Calculated properties

## amorphous SiO$_{2}$ with a surface OH density of 4.1 nm⁻², etch step (*O)3SiF + COF2(g) → (*O)2SiF2 + *OCOF (COF2 breaking the Si-O back bond), at the Si that starts bonded to F at 1.58, O at 1.60, O at 1.61 and O at 1.63 Å, whose 1.63 Å bond breaks, 1.45 nm² cell
rev-vdW-DF2//r²SCAN+rVV10 results
remark: r2SCAN+rVV10 missed its lab check on barriers; one patch of a glass that a learned potential made; one site of one small amorphous model; the reference surface relaxed to a lower form; the surface is metastable, as it has a lower form
activation barrier (from the adsorbed state): 1.76 eV
transition-state energy (relative to the separated reactants): 1.35 eV
reverse barrier: 2.98 eV
overall barrier (largest rise from any state to a later one): 1.76 eV

## otherwise H-saturated Si(001)(2×1) containing SB steps without rebonding, reaction B2H6(g) → BH3* + BH3(g) (dissociative adsorption) at two neighbouring atoms of a step's edge (bare Si and bare Si), 4.73 nm² cell
rev-vdW-DF2//r²SCAN+rVV10 results
remark: r2SCAN+rVV10 missed its lab check on barriers; a spin crossing wasn't calculated; no saddle was found
activation barrier (from the adsorbed state): 1.04 eV
overall barrier (largest rise from any state to a later one, desorption included): 1.04 eV

## otherwise H-covered Si(001)-2×1, reaction AsH3(g) → AsH2* + H* (dissociative adsorption; AsH2 goes to the Si atom and H to the Ge atom) at the two atoms of one dimer (bare Si and bare Ge), 2.36 nm² cell
r²SCAN+rVV10 results
remark: this method missed its lab check on barriers
activation barrier (from the adsorbed state): 0.57 eV
transition-state energy (relative to the separated reactants): -0.32 eV
reverse barrier: 1.93 eV

## amorphous Si$_{3}$N$_{4}$ with 4.3 NH$_{2}$ and 4.3 NH per 100 Å² of surface, reaction N-H* + GeCl4 → N-GeCl3* + HCl, 1.16 nm² cell
HSE06-D3(BJ)//r²SCAN+rVV10 results
remark: r2SCAN+rVV10 missed its lab check on barriers; includes a surface proton's move; its edge-sharing tetrahedra may be unusually reactive; one patch of a glass that a learned potential made; the slab has a lower form
activation barrier (from the adsorbed state): 0.80 eV